First-principles data

Q: What does harmonic transition-state theory on optB88-vdW//rev-vdW-DF2 give for the reaction PtCl2(CO)* → PtCl(CO)* + Cl* on Si-terminated PtSi(011) (axes b < a < c) (remark: the same calculation in rev-vdW-DF2 missed its lab check on barriers; the saddle is mainly another motion than the bond's breaking; further bonds break past the saddle)?
A: The log10 of the rate constant of the forward reaction in s⁻¹ at 200 °C is 12.3, the log10 of the rate constant of the forward reaction in s⁻¹ at 300 °C is 12.3, the log10 of the rate constant of the forward reaction in s⁻¹ at 400 °C is 12.3 and the log10 of the backward rate constant in site⁻¹ s⁻¹ at 300 °C and unit coverages is 1.8.

Q: What does transition-state theory on r2SCAN+rVV10 give for the reaction Hf(OiPr)4 → C12H27HfO4* + H* (by C-H scission; Hf(OiPr)4 = tetraisopropoxohafnium) at a full inhibitor layer of butanethiol (bound by BuSH → C4H9S* + ½ H2; 6.1 per nm²), less one molecule per cell, on bare Cu(111) slab (1.48 nm² supercell, gas pressure 10 Pa) (remark: not checked against measurements; a surface atom is drawn up, over an unknown barrier; an unconfirmed saddle; assumes that the H is carried off; with estimated vibrations)?
A: The log10 of net reaction events per site per second at 150 °C, disregarding competing reactions is -17.4, the log10 of net reaction events per site per second at 250 °C, disregarding competing reactions is -14.9 and the log10 of net reaction events per site per second at 350 °C, disregarding competing reactions is -13.1.

Task: estimate the B2GP-PLYP-D3(BJ)//ωB97X-D3(BJ) result for the gas-phase dissociative ionization e⁻ + toluene → CH2Ph⁺ + H + 2 e⁻ (remark: this method's mean absolute error is over its lab check's limit).
Answer: thermodynamic threshold (T = 0 K) 10.88 eV

Q: What does r2SCAN on r2SCAN+rVV10 geometries give for one Ar atom in Si2N2O (amorphous) (remark: not checked against measurements; a learned potential made the glass; in some cells counted from a lower form of the glass)?
A: The solution energy E_sol at the lowest-energy site (gas-phase reference, negative = bound, median over 5 simulation cells) is 0.57 eV.

Task: estimate the scalar-relativistic r2SCAN result for the fluorine–strontium neutral-atom pair in isolation (for the lowest-energy unrestricted determinant found).
Answer: S² expectation value at an internuclear distance of 0.45 Å 0.76, S² expectation value at an internuclear distance of 0.5 Å 0.76, S² expectation value at an internuclear distance of 0.6 Å 0.76, S² expectation value at an internuclear distance of 0.7 Å 0.76, S² expectation value at an internuclear distance of 0.8 Å 0.76 and S² expectation value at an internuclear distance of 0.9 Å 0.76

Q: What does HSE06 + transition-state theory with r2SCAN prefactors give for interstitial H in amorphous In-Ga-Zn oxide (In:Ga:Zn = 1:3:2) (168-atom sample no. 1) (remark: a learned potential made the glass; the activation energy is too high, to judge by measurements)?
A: The log10 of the defect diffusion coefficient in cm²/s at 100 °C, with the Fermi level at the CBM and trapping at charge -1 is -19.8, the log10 of the defect diffusion coefficient in cm²/s at 200 °C, with the Fermi level at the CBM and trapping at charge -1 is -15.8, the log10 of the defect diffusion coefficient in cm²/s at 300 °C, with the Fermi level at the CBM and trapping at charge -1 is -13.2 and the log10 of the defect diffusion coefficient in cm²/s at 400 °C, with the Fermi level at the CBM and trapping at charge -1 is -11.4.

Q: What does r2SCAN+rVV10 give for GeH4 adsorbate on a fluorinated α-Al2O3(0001) slab, 15.3 bridging F atoms/nm² (non-dissociative adsorption, θ = 0.73 nm⁻²) (remark: not checked against measurements)?
A: The adsorption energy E_ads (negative = exothermic) is -0.16 eV.

Task: estimate the transition-state theory on HSE06-D3(BJ)//r2SCAN+rVV10 result for the reaction Si-H* + SiMe3(NMe2) → Si-SiMe3* + HNMe2 (SiMe3(NMe2) = (dimethylamino)trimethylsilane) on Si0.5Ge0.5(100)-2×1 surface with one hydrogen atom bonded to each end of every dimer (1.22 nm² supercell, gas pressure 10 Pa) (remark: r2SCAN+rVV10 missed its lab check on sticking probabilities; one random arrangement of the alloy; with estimated vibrations).
Answer: log10 of net reaction events per site per second at 150 °C, disregarding competing reactions -10.9, log10 of net reaction events per site per second at 250 °C, disregarding competing reactions -9.2, log10 of net reaction events per site per second at 350 °C, disregarding competing reactions -8.0 and log10 of net reaction events per site per second at 450 °C, disregarding competing reactions -7.1